DFT results

compound  space group  theory  ΔH_f [eV per atom]
Na3Ho3TeS8  R-3m  DFT (r2SCAN)  -1.70
YAuGa  P63/mmc  DFT (r2SCAN)  -0.89
MnPt2Au  P4/mmm  DFT (r2SCAN)  -0.41
Sr2Pt5Si4  Fmmm  DFT (r2SCAN)  -0.88
Li3Sr2PaSe6  C2/m  r2SCAN+rVV10  -1.78
LaSc4Mg5  P4/mmm  DFT (r2SCAN)  -0.05
Zr3Zn4In2  C2/m  DFT (r2SCAN)  -0.36
α-KDyW2O8  -  DFT (r2SCAN)  -2.79
TbCo3Ga2  P6/mmm  DFT (r2SCAN)  -0.32
K6CaCl8  Fm-3m  r2SCAN+rVV10  -2.39
Cs2ScF5  P4/mmm  DFT (r2SCAN)  -3.68
RbGeB3O7  Pna21  DFT (r2SCAN)  -2.40
CaScGa  Pnma  DFT (r2SCAN)  -0.47
ordered RbI0.5Cl0.5  R-3m  r2SCAN+rVV10  -1.98
PbZnBr4  I41/amd  r2SCAN+rVV10  -0.97
TiPt  Pnma  DFT (r2SCAN)  -1.00